{"compound": "Zn0.67Mg0.33O in the layered hexagonal phase constrained to stay flat, with S replacing 4.17% of the anions", "system": "cell and ions relaxed to zero stress, single Zn32Mg16O46S2 SQS cell", "method": "r2SCAN+rVV10", "average effective coordination number of S": 4.9, "mean bond length at S sites [Å]": 2.278}